First-principles data

the gas-phase dissociative ionization e⁻ + PMe2(tBu) → PMe(tBu) + CH3⁺ + 2 e⁻ by ωB97M-V//ωB97X-D3(BJ) (remark: not checked against measurements) → minimum energy thermochemically required for the reaction at 0 K 12.90 eV
Si$_2$Cl$_6$ adsorbed on Si-terminated CoSi$_2$(111) precovered with 3.4 (Cp) per nm², lateral cell area: 1.49 nm² by rev-vdW-DF2 (remark: this method missed its lab check on clean surfaces; the search may have missed a lower arrangement of the layer) → binding energy to the surface (negative if bound) -0.55 eV
adsorbate-free Al (111) facet, surface Al atom (bonded to 6 Al, and to Cl of the adsorbate; 0.4 Å above the adsorbate-free surface's top heavy atom) beside reacted SiHCl3 (split into Cl2HSi (on Al) and Cl (on Al)), surface coverage 0.91 nm⁻² by r2SCAN+rVV10 (remark: other products may be lower) → d$_{min}$(Al–Al) 2.83 Å, maximum Al–Al bond length 2.88 Å, Al–Cl bond length to the adsorbate 2.20 Å
diffusion of hydrogen in bulk molybdenum by PBEsol (remark: the same calculation in r2SCAN missed its lab check) → interstitial H hop barrier 0.16 eV
non-crystalline In-Ga oxide of metal composition In:Ga = 2:1, O atom (bonded to 3 In and 1 Ga; 2.27 Å from the defect) at an O vacancy holding one H (charge -1; as H on metal; the missing O was bonded to 4 In; nearest metals In at 2.0 Å, In at 2.2 Å, In at 2.4 Å, In at 2.6 Å and Ga at 3.4 Å) by LAK on r2SCAN geometries (remark: such values missed their lab check; a learned potential made the glass; it may ionize in a larger cell; metals trap two of the electrons, and in HSE06 such forms are almost never as stable as charge +1; includes a lasting rearrangement of the glass) → ¹⁷O quadrupolar coupling constant C_Q 2.46 MHz
cubic GaAs, As on the Ga site paired with Ga on the As site, charge +1, spin 1/2, about Cs symmetry, nucleus: Ga with 1 Ga at 2.39 Å and 3 As at 2.45 to 2.47 Å, 2.39 Å from the atom with the most spin by r2SCAN on HSE06 geometries (remark: probably depends on the cell's size; sensitive to the k-mesh; rough, as it's sensitive to the k-mesh; the isotropic part lacks core polarization; in a test radical the isotropic part was over 25% off the all-electron value) → A$_{iso}$(⁶⁹Ga) -38.0 MHz, axial hyperfine coupling constant b of ⁶⁹Ga (with A∥ = a + 2b) -0.78 MHz
reactant complex (RC) for the ligand-exchange reaction BH$_2$Br + AlH$_3$ → BH$_3$ + AlH$_2$Br in the gas phase, S = 0 by PBE0-D3(BJ)//ωB97X-D3(BJ) (remark: not checked against measurements) → enthalpy change from the free reactants at 298 K -139.9 kJ mol⁻¹
Zn_5 on a bare (110)-oriented rutile TiO$_2$ substrate, most stable flat-lying geometry by r2SCAN+rVV10 (remark: depends on the slab's thickness; the flat form isn't level) → shortest intracluster Zn–Zn distance 2.32 Å, min. distance to a surface oxygen atom 1.95 Å, Q$_{Bader}$ of the cluster 1.69 e, sum of the Hirshfeld spin moments of the cluster atoms 0.0 μ_B, adhesion energy relative to the free cluster frozen in its supported geometry (positive = bound) 4.67 eV
fluorinated α-Al2O3(0001), with 15.3 F per nm², top Al atom (originally bonded to 3 O and 3 F) carrying 3 CF3COO (the surface has 3 F fewer), 1.37 nm² cell by r2SCAN+rVV10 → Bader charge on Al 2.64 e, sum of the Bader charges of the ligands -2.62 e, outward displacement Δz of the aluminum atom 1.65 Å, shortest Al–surface bond length 1.78 Å, number of bonds still linking the Al atom to the surface 3
reactant complex (RC) for the ligand-exchange reaction IrH$_2$F$_4$ + SiH$_4$ → IrH$_3$F$_3$ + SiH$_3$F in the gas phase, total electron spin 1/2 by ωB97M-V//ωB97X-D3(BJ) (remark: not checked against measurements; a species has a lower, rearranged form; strong spin-orbit coupling is left out) → enthalpy change from the free reactants at 298 K 22.8 kJ mol⁻¹
amorphous HfO$_2$/amorphous InGaZn$_4$O$_7$ heterostructure, Ga atom (bonded to 3 O at 1.81 to 2.21 Å and 1 N at 1.83 Å; bonded to the added N; 0.2 Å into the amorphous InGaZn4O7 from the interface) at an O vacancy with 2 N in place of 2 O beside it (charge +6; 1.3 Å into the amorphous InGaZn4O7 from the interface) in a stack by PBEsol ΔSCF on HSE06 geometries (remark: atoms' shifts narrowly missed their lab check; one small model of the interface; includes a wider rearrangement of the stack; an unsure alignment; atoms move off their sites; the defect has rebonded away from its first site) → Ga 2p binding energy shift with respect to the same atom without the defect 0.77 eV, initial-state term of ΔE$_B$(Ga 2p) relative to the same atom in the defect-free model 1.25 eV, contribution of final-state screening to the gallium 2p XPS shift compared with the same atom without the defect -0.48 eV
V_Ga near the HfO$_2$/(110)-oriented GaAs interface, distance into GaAs from interface 2 of 1.1 Å, interface 2 being the lower (110) face of GaAs against HfO$_2$, neighbours 3 As + 1 O by r²SCAN (remark: one site in one model; shallow levels aren't counted; includes a wider rearrangement of the stack; the defect moves or rebonds away from this site) → lowest-energy charge state with the Fermi level at the GaAs valence band edge -1 e, favored charge state under n-type-limit conditions, E$_F$ = E$_C$ of GaAs -3 e